With r2SCAN+U, we obtain for WNb15Ni8O48 (space group P1, triclinic) a density ρ of 5.80 g/cm³ and an energy above the lowest-energy combination of other phases of 4 meV/atom.

With a fit to the RPA's screening (on r2SCAN's bands), we obtain for AlIn3As4 (space group P-43m, cubic) an inverse screening length of 1.16 Å⁻¹.

With r²SCAN, we obtain for Na3LuY2P6S18 (space group P-1, triclinic) an electronic contribution to the dielectric constant from r2SCAN of 5.06.

Calculations on TiGeTe4 (space group Cmc21, orthorhombic) with r2SCAN+D4 yield a total magnetic moment per atom of 0.0 μB/atom.

With r2SCAN+rVV10, we obtain for the (001) facet of W2TlO6F (space group C2, monoclinic) (remark: perhaps lowered by a distortion) a surface formation energy of 0.3 J m⁻².

Calculations on Hf3Bi2N2 (space group R-3m) with r2SCAN+D4 yield an atomic volume of 18 Å³/atom.

Calculations on Sb2SiO5 (space group Cmc21, orthorhombic) with r²SCAN yield a total magnetic moment per atom of 0.0 μB/atom.

Calculations on ZrSc8N9 (space group I4/mmm, tetragonal) with r²SCAN yield a formation energy from the elements of -2.2 eV/atom.

Calculations on Au2LaCsSb2 (space group P63/mmc, hexagonal) with r²SCAN yield a G of 21 GPa and a tensile modulus of 54 GPa.

Calculations on In3Ni2 (space group P-3m1, trigonal) with r²SCAN yield an incompressibility of 110 GPa.

With r2SCAN+rVV10, we obtain for the (010) facet of SbSeO3F3 (space group P-1, triclinic) an ionization energy of 8.5 eV.

Calculations on the (10-12) surface of quartz-type BAsO4 (space group P3121) with r²SCAN (remark: with the H2O split) yield a H2O adsorption energy at a metal or metalloid cation site of -2.68 eV.

Calculations on Ni9Re2W (space group P63/mmc, hexagonal) with r²SCAN (remark: the magnetic order is undecided) yield a maximum on-site magnetic moment of 0.57 Bohr magnetons, a net magnetization of 0.00 T, a Fermi-level spin polarization magnitude of 0.00 % and an E(lowest non-FM order) − E(FM) of -3 meV per magnetic atom.

Calculations on In4Se5S (space group Imm2, orthorhombic) with HSE06 yield a theoretical min. direct gap of 0.76 eV.

Calculations on AlCsTe2 (space group C2/c, monoclinic) with r²SCAN yield a G of 6 GPa and a tensile modulus of 15 GPa.

Calculations on barium magnesium orthosilicate (space group P213, cubic) with r²SCAN yield a density ρ of 3.77 g/cm³, an energy above the lowest-energy combination of other phases of 70 meV/atom and a cohesion energy of 5.94 eV/atom.

Calculations on the (010) facet of Ti4Ca3SrO12 (space group Pm, monoclinic) with r²SCAN yield a surface formation energy of 1.2 J m⁻².

Calculations on BeZnO2 (space group Pca21, orthorhombic) with r²SCAN yield a theoretical min. direct gap of 3.45 eV.

With r²SCAN, we obtain for InNi4Mg (space group F-43m, cubic) an atomic volume of 13 Å³/atom.

Calculations on inverse Heusler CoFe2Si (space group F-43m, cubic) with r²SCAN yield a formation energy from the elements of -0.3 eV/atom.

With r²SCAN, we obtain for the (001) facet of PdCd7Hg8O16 (space group P-1, triclinic) a surface formation energy of 0.5 J m⁻².

With PBEsol, we obtain for Cs2Ir2PtGe3 (space group Cmcm) a density ρ of 8.71 g/cm³, an energy above the lowest-energy combination of other phases of 65 meV/atom and a Fermi-level density of states of 0.22 per eV per atom.

Calculations on Co2CuIn7 (space group I4/mmm) with r2SCAN+rVV10 yield a theoretical band gap of 0.0 eV.

Calculations on AlGa3SbAs3 (space group P3m1, trigonal) with r2SCAN+rVV10 yield an incompressibility of 69 GPa.

With r²SCAN, we obtain for Ti12O23 (space group C2/m, monoclinic) a formation energy from the elements of -3.3 eV/atom.

Calculations on the (11-24) facet of TlFeCO6Se (space group P31c, trigonal) with r2SCAN+U+rVV10 yield a surface formation energy of 0.5 J m⁻².

Calculations on Mg2IrZn (space group Fm-3m) with r2SCAN+rVV10 yield an atomic volume of 15 Å³/atom.

Calculations on CuLi5O4 (space group C2/m, monoclinic) with DD-r2SCANH with spin-orbit coupling yield a smallest vertical gap relative to the band gap E_g, both from DD-r2SCANH of 0.46 eV.

With RPBE, we obtain for the (01-12) facet of cuprous chromite (space group R-3m, rhombohedral) an O adsorption energy (RPBE) of 0.74 eV, a CO adsorption energy (RPBE) of -0.46 eV and a RPBE adsorption energy difference ΔE_O − ΔE_CO of 1.21 eV.

With r2SCAN+rVV10, we obtain for GaCo2Ta2Sb (space group P-4m2, tetragonal) a G of 105 GPa and a tensile modulus of 267 GPa.

With r²SCAN, we obtain for BeHgS2 (space group I-42d, tetragonal) a density ρ of 5.92 g/cm³, an energy above the lowest-energy combination of other phases of 45 meV/atom and a cohesion energy of 3.23 eV/atom.

With derived from HSE06, and from the study of doping limits (r2SCAN, against HSE06's band edges), we obtain for NiZnSm2O6 (space group P21/c, monoclinic) an energy difference between the n-type and p-type doping limits of 1.22 eV.